r2SCAN predicts that Pd2RhS2 (Ibam, no. 72) has a principal component of the electric field gradient at the rhodium site of 4.50 ×10²¹ V/m², a quadrupole asymmetry parameter for rhodium of 0.57, a principal component of the electric field gradient at the sulfur site of -4.80 ×10²¹ V/m², a quadrupole asymmetry parameter for sulfur of 0.46, an absolute value of the nuclear quadrupole coupling constant of sulfur of 8.06 MHz and a highest zero-field quadrupole resonance frequency of the S nuclei of 4.17 MHz.

r2SCAN gives CdGa2TeO6 (C2/c) a principal component of the electric field gradient at the tellurium site of -35.3 ×10²¹ V/m² and a quadrupole asymmetry parameter for tellurium of 0.53.

r²SCAN+U predicts that TlCoScF6 (C2/m, no. 12) has a principal component of the electric field gradient at the thallium site of -15.9 ×10²¹ V/m², a quadrupole asymmetry parameter for thallium of 0.20, a principal component of the electric field gradient at the cobalt site of 9.33 ×10²¹ V/m², a quadrupole asymmetry parameter for cobalt of 0.51, an absolute value of the nuclear quadrupole coupling constant of cobalt of 94.8 MHz and a highest zero-field quadrupole resonance frequency of the Co nuclei of 19.8 MHz.

r2SCAN predicts that Ti2MoSn (P4/mmm, no. 123) has a principal component of the electric field gradient at the titanium site of -5.75 ×10²¹ V/m², a quadrupole asymmetry parameter for titanium of 0.23, an absolute value of the nuclear quadrupole coupling constant of titanium of 34.3 MHz, a highest zero-field quadrupole resonance frequency of the Ti nuclei of 7.32 MHz, a principal component of the electric field gradient at the molybdenum site of -6.04 ×10²¹ V/m² and a quadrupole asymmetry parameter for molybdenum of 0.00.

r2SCAN predicts that LaMg2 (P6/mmm) has a principal component of the electric field gradient at the lanthanum site of 18.2 ×10²¹ V/m², a quadrupole asymmetry parameter for lanthanum of 0.00, an absolute value of the nuclear quadrupole coupling constant of lanthanum of 90.7 MHz, a highest zero-field quadrupole resonance frequency of the La nuclei of 19.4 MHz, a principal component of the electric field gradient at the magnesium site of 0.73 ×10²¹ V/m² and a quadrupole asymmetry parameter for magnesium of 0.00.

r2SCAN predicts that Pt3Bi2Te2 (C2/m, no. 12) has a principal component of the electric field gradient at the bismuth site of -15.5 ×10²¹ V/m², a quadrupole asymmetry parameter for bismuth of 0.94, an absolute value of the nuclear quadrupole coupling constant of bismuth of 158 MHz, a highest zero-field quadrupole resonance frequency of the Bi nuclei of 24.3 MHz, a principal component of the electric field gradient at the tellurium site of 17.9 ×10²¹ V/m² and a quadrupole asymmetry parameter for tellurium of 0.78.

r2SCAN predicts that ZnBe2Te3 (Cc, no. 9) has a principal component of the electric field gradient at the zinc site of 0.43 ×10²¹ V/m², a quadrupole asymmetry parameter for zinc of 0.56, an absolute value of the nuclear quadrupole coupling constant of zinc of 1.25 MHz and a highest zero-field quadrupole resonance frequency of the Zn nuclei of 0.357 MHz.

r²SCAN+rVV10 predicts that PaOCl (R-3m, no. 166) has a principal component of the electric field gradient at the oxygen site of 1.74 ×10²¹ V/m², a quadrupole asymmetry parameter for oxygen of 0.03, an absolute value of the nuclear quadrupole coupling constant of oxygen of 1.08 MHz, a highest zero-field quadrupole resonance frequency of the O nuclei of 0.323 MHz, a principal component of the electric field gradient at the chlorine site of 0.37 ×10²¹ V/m² and a quadrupole asymmetry parameter for chlorine of 0.43.

r2SCAN predicts that Ba3YHf2O9 (P-3m1, no. 164) has a principal component of the electric field gradient at the yttrium site of -1.32 ×10²¹ V/m², a quadrupole asymmetry parameter for yttrium of 0.00, a principal component of the electric field gradient at the hafnium site of 1.22 ×10²¹ V/m², a quadrupole asymmetry parameter for hafnium of 0.00, an absolute value of the nuclear quadrupole coupling constant of hafnium of 99.3 MHz and a highest zero-field quadrupole resonance frequency of the Hf nuclei of 21.3 MHz.

r²SCAN+rVV10 predicts that FrLiPbS2 (C2/m, no. 12) has a principal component of the electric field gradient at the francium site of -20.5 ×10²¹ V/m², a quadrupole asymmetry parameter for francium of 0.35, a principal component of the electric field gradient at the lithium site of -0.056 ×10²¹ V/m², a quadrupole asymmetry parameter for lithium of 0.89, an absolute value of the nuclear quadrupole coupling constant of lithium of 0.054 MHz and a highest zero-field quadrupole resonance frequency of the Li nuclei of 0.031 MHz.

r²SCAN+rVV10 gives K2LiBiCl6 (P21/c, no. 14) a principal component of the electric field gradient at the potassium site of -0.71 ×10²¹ V/m², a quadrupole asymmetry parameter for potassium of 0.23, an absolute value of the nuclear quadrupole coupling constant of potassium of 1.04 MHz, a highest zero-field quadrupole resonance frequency of the K nuclei of 0.522 MHz, a principal component of the electric field gradient at the lithium site of -0.02 ×10²¹ V/m² and a quadrupole asymmetry parameter for lithium of 0.67.

r²SCAN+U predicts that Cs3Ag2PuBr9 (P-3m1, no. 164) has a principal component of the electric field gradient at the silver site of -1.14 ×10²¹ V/m² and a quadrupole asymmetry parameter for silver of 0.30.

r2SCAN predicts that CaMg2Au8 (C2/m, no. 12) has a principal component of the electric field gradient at the calcium site of -0.77 ×10²¹ V/m², a quadrupole asymmetry parameter for calcium of 0.79, an absolute value of the nuclear quadrupole coupling constant of calcium of 0.758 MHz, a highest zero-field quadrupole resonance frequency of the Ca nuclei of 0.152 MHz, a principal component of the electric field gradient at the magnesium site of 0.51 ×10²¹ V/m² and a quadrupole asymmetry parameter for magnesium of 0.70.

r2SCAN gives La2Ir5AlB2 (P4/mbm, no. 127) a principal component of the electric field gradient at the lanthanum site of 30.9 ×10²¹ V/m², a quadrupole asymmetry parameter for lanthanum of 0.19, an absolute value of the nuclear quadrupole coupling constant of lanthanum of 154 MHz, a highest zero-field quadrupole resonance frequency of the La nuclei of 32.9 MHz, a principal component of the electric field gradient at the aluminum site of 1.81 ×10²¹ V/m² and a quadrupole asymmetry parameter for aluminum of 0.00.

r2SCAN gives K4AuBi (C2/c, no. 15) a principal component of the electric field gradient at the bismuth site of 13.5 ×10²¹ V/m², a quadrupole asymmetry parameter for bismuth of 0.32, an absolute value of the nuclear quadrupole coupling constant of bismuth of 137 MHz and a highest zero-field quadrupole resonance frequency of the Bi nuclei of 22.7 MHz.

r²SCAN+rVV10 predicts that RbKMgCl4 (I4mm, no. 107) has a principal component of the electric field gradient at the rubidium site of -1.40 ×10²¹ V/m², a quadrupole asymmetry parameter for rubidium of 0.00, an absolute value of the nuclear quadrupole coupling constant of rubidium of 4.53 MHz, a highest zero-field quadrupole resonance frequency of the Rb nuclei of 2.26 MHz, a principal component of the electric field gradient at the potassium site of -0.48 ×10²¹ V/m² and a quadrupole asymmetry parameter for potassium of 0.00.